First-principles data

formula  system  method  remark  result
amorphous multicomponent oxide with In, Ga and Zn cations in a mole ratio of 1:1:2  H atom (neighbours Zn at 1.67 Å (which has 3 O), In at 1.81 Å (4 O); nearest O at 2.27 and 2.60 Å) at an O vacancy holding two H (charge +1; as two H on metals; the missing O was bonded to 1 In and 3 Zn; nearest metals Zn at 1.8 Å, Zn at 2.1 Å, In at 2.1 Å, Zn at 2.6 Å and Zn at 3.5 Å)  HSE06 on r²SCAN geometries  a learned potential made the glass; this form is never the stable one in HSE06  Fermi contact term of the ¹H hyperfine interaction 366 MHz; weakest principal hyperfine coupling to the hydrogen-1 nucleus 363 MHz; ¹H hyperfine coupling tensor principal component (intermediate in magnitude) 364 MHz; principal hyperfine parameter A_ii of ¹H (largest in magnitude) 372 MHz
dissociative electron attachment to gas-phase OsS3 yielding S⁻ and OsS2  -  B2GP-PLYP-D3(BJ)//ωB97X-D3(BJ)  not checked against measurements  thermodynamic threshold (T = 0 K) 3.29 eV
amorphous multicomponent oxide with In, Ga and Zn cations in a mole ratio of 2:1:1  O vacancy (charge +1; the missing O was bonded to 3 In; nearest metals In at 1.8 Å, In at 2.1 Å, In at 2.3 Å, In at 3.1 Å and Ga at 3.3 Å)  r2SCAN meta-GGA  not checked against measurements; a learned potential made the glass; it may ionize in a larger cell; this form is never the stable one in HSE06  second-moment width √M_2 of the full In, Ga and H ESR hyperfine envelope 333.8 mT; rms width of the whole ESR spectrum from In, Ga and H hyperfine coupling with the dominant nucleus omitted 82.6 mT; unpaired-spin participation ratio relative to the cell size (about 170 atoms) 0.067
amorphous oxide of In and Ga in the atomic ratio 3:1  In atom (bonded to 5 O; to 6 O without the defect; 3.80 Å from the defect) at an O vacancy holding two H (charge +2; as one H on metal and a hydroxyl; the missing O was bonded to 1 In and 2 Ga; nearest metals In at 1.8 Å, Ga at 1.8 Å, Ga at 2.7 Å, Ga at 2.9 Å and Ga at 3.5 Å)  HSE06 on r²SCAN geometries  such values missed their lab check, which had only other elements; a learned potential made the glass  ¹¹⁵In quadrupolar coupling constant C_Q 363 MHz
OH-terminated α-quartz SiO2(0001) (geminal silanols, 9.7 OH/nm²)  etch step (*O)2SiF2 + MeOH(g) → (*O)SiF2(OCH3) + *OH (MeOH breaking the Si-O back bond), simulation cell of 1.44 nm²  HSE06-D3(BJ)//r²SCAN+rVV10  r2SCAN+rVV10 missed its lab check on barriers; a higher saddle may lie on the way  E_act (adsorbed reactants → TS) 1.38 eV; transition-state energy relative to the separated reactants 0.61 eV; activation energy of the reverse reaction 0.78 eV
lone Ag adatom on a suspended 1H-MoS2 sheet, one layer thick, strained 4% in biaxial tension, with two nearest S vacancies on opposite surfaces  at its final position after adsorption  r²SCAN+rVV10  this method missed its lab check  out-of-plane distance from the center plane of the sheet 2.09 angstrom
gas-phase reaction SiCl3(NMe2) → SiCl2(NMe2) + Cl  -  CCSD(T)//PBE0-D3(BJ)  -  DH_298 (bond dissociation enthalpy) 458.1 kJ/mol
gas-phase dissociation MoO2(NEtMe)⁺ → MoO(NEtMe)⁺ + O  -  ωB97M-V//ωB97X-D3(BJ)  not checked against measurements  reaction energy for dissociation at 0 K 5.50 eV